Computed values

With r2SCAN+rVV10, we obtain for an acetic acid molecule adsorbed on the bare (10-10) surface of GaN (molecular adsorbate, areal density 1.01 nm⁻²) (remark: at best metastable, as a reacted form is lower in r2SCAN+rVV10) a shortest bond from adsorbate O to surface Ga of 1.85 Å, a shortest bond from adsorbate C to surface N of 1.54 Å, a shortest hydrogen bond (O-H···N, from the adsorbate's H to the acceptor) of 1.91 Å, a largest change in C-O bond length on adsorption of 0.205 Å, a largest change in C-C bond length on adsorption of 0.019 Å and a largest change in O-H bond length on adsorption of 0.014 Å.